Computed values

Compound	Symmetry	Case	Theory	Remark	Result	experiment
Pt5Cu3Al2	C2/m	Zn substituting for Pt (next to 2 Al, 4 Cu and 6 Pt), 20% Zn	PBEsol	-	density of states within about 0.4 eV of the Fermi level 0.477 states/eV per atom	-
InAlPSb	P3m1	Sn at the In position, 1 in 9	PBE	doubtful	density of states within about 0.4 eV of the Fermi level 0.166 states/eV per atom	-
InCu3O2	R-3m	Mg substituting for Cu, 1 in 12	PBE	doubtful	density of states within about 0.4 eV of the Fermi level 0.174 states/eV per atom	-
CuCo₂S₄	I4₁/amd	Bi at the Cu position, 1 in 4	PBEsol	-	density of states within about 0.4 eV of the Fermi level 0.395 states/eV per atom	-
Sn₂CGe	R3m	neutral Sn vacancy (3-fold site), 28-atom cell	r²SCAN	-	density of states within about 0.4 eV of the Fermi level 0.270 states/eV per atom	-
Be₄CuZn	F-43m	Pt at the Cu position, 12.5% Pt	PBE	-	density of states within about 0.4 eV of the Fermi level 0.147 states/eV per atom	-
Be₃Ti	R-3m	-	PBEsol	-	density of states within about 0.4 eV of the Fermi level 0.530 states/eV per atom; spin polarisation near the Fermi level -8.09 %; largest spin moment on one atom 0.591 μB	-
TiCrC₂	R-3m	neutral Cr vacancy, 28-atom cell	LDA	-	density of states within about 0.4 eV of the Fermi level 0.520 states/eV per atom	-
tetragonal SrRuO₃	I4/mcm	-	PBE	-	density of states within about 0.4 eV of the Fermi level 0.503 states/eV per atom; spin polarisation near the Fermi level -27.96 %; largest spin moment on one atom 1.316 μB	SrRuO3 (perovskite, Pnma): ordered moment 1.4 μB (for Ru, neutron diffraction)
FeB-type TiSi	Pnma	neutral interstitial H, 32-atom cell	PBE	-	density of states within about 0.4 eV of the Fermi level 0.413 states/eV per atom	-
PtPdSi	I-4m2	neutral Si vacancy, 24-atom cell	PBEsol	-	density of states within about 0.4 eV of the Fermi level 0.277 states/eV per atom	-
NbTi₃Si₄	Pmmm	neutral Ti vacancy (next to 8 Si and 4 Ti), 32-atom cell	r²SCAN	-	density of states within about 0.4 eV of the Fermi level 0.569 states/eV per atom	-
NbWCo4	F-43m	neutral W-on-Co antisite, 24-atom cell	PBEsol	-	density of states within about 0.4 eV of the Fermi level 1.440 states/eV per atom; largest spin moment on one atom 0.002 μB	-
HfNbTi2O8	Pmmm	-	LAK	-	density of states within about 0.4 eV of the Fermi level 0.369 states/eV per atom	-
WNbSi₄	C2/m	-	PBEsol	-	density of states within about 0.4 eV of the Fermi level 0.267 states/eV per atom	-
CoNiAsP	Pmm2	-	PBE	-	density of states within about 0.4 eV of the Fermi level 0.622 states/eV per atom	-
CoAl6	I4/mmm	Cu substituting for Co, 1 in 5	LDA	-	density of states within about 0.4 eV of the Fermi level 0.429 states/eV per atom	-
GaAl₂As₃	C2/m	neutral As on the Ga site, 30-atom cell	r²SCAN	-	density of states within about 0.4 eV of the Fermi level 0.371 states/eV per atom	-
TaNb2P3	P-6m2	neutral P vacancy (next to 6 Nb), 24-atom cell	vdW-DF-cx	-	density of states within about 0.4 eV of the Fermi level 0.409 states/eV per atom	-
NbMoCSi	P3m1	-	PBEsol	doubtful: the average over energy may be far from the value at the Fermi level itself, and can even change the other way	density of states within about 0.4 eV of the Fermi level 0.605 states/eV per atom	-
BaMn₂As₂	I4/mmm	neutral As vacancy, 25-atom cell	PBEsol	-	density of states within about 0.4 eV of the Fermi level 0.504 states/eV per atom; net spin moment of the cell 0.006 μB; largest spin moment on one atom 3.283 μB	-
cubic Laves phase ZrW₂	-	-	r²SCAN+rVV10	-	density of states within about 0.4 eV of the Fermi level 0.447 states/eV per atom	-
orthorhombic WTe₂	-	I at the Te position (site 1 of 4), 12.5% I	PBE	-	density of states within about 0.4 eV of the Fermi level 0.303 states/eV per atom	-
TaSi₅C₆	P3m1	-	GFN1-xTB (tight binding)	-	density of states within about 0.4 eV of the Fermi level 0.195 states/eV per atom	-
TaTi₃Si₄	Pmmm	-	SCAN	-	density of states within about 0.4 eV of the Fermi level 0.528 states/eV per atom	-
InGaAsBi	Pmm2	-	LDA	-	density of states within about 0.4 eV of the Fermi level 0.152 states/eV per atom	-
1T-TiSe₂	-	S at the Se position, 1 in 18	PBE+D3(BJ)	-	density of states within about 0.4 eV of the Fermi level 0.315 states/eV per atom	-
Ag₅Pb₂O₆	P-31m	Au at the Ag position (3-fold site), 1 in 10	PBEsol	-	density of states within about 0.4 eV of the Fermi level 0.116 states/eV per atom	-
Cu₅AuSn₂	Amm2	Pb at the Sn position (site 2 of 2), 25% Pb	PBE	-	density of states within about 0.4 eV of the Fermi level 0.296 states/eV per atom	-
MoVS₂Te₂	P3m1	-	r²SCAN	-	density of states within about 0.4 eV of the Fermi level 0.210 states/eV per atom; spin polarisation near the Fermi level -20.24 %; largest spin moment on one atom 0.820 μB	-
MgTiB₄	P6/mmm	C at the B position, 25% C	PBE	-	density of states within about 0.4 eV of the Fermi level 0.244 states/eV per atom	-
ScTiN₂	Pmmn	In at the Ti position, 1 in 8	PBEsol	-	density of states within about 0.4 eV of the Fermi level 0.275 states/eV per atom	-